Simulation summary

Crystal	System	Theory	Remark	Segregation energy relative to a substitutional site in bulk Ir (negative = favorable segregation) [eV]
ruthenium at the Σ9 (114)[1-10] symmetric tilt grain boundary in fcc iridium	one solute per 1.25 nm² of GB, occupying the Ir site that is most compressed	r2SCAN	this method missed its lab check	0.03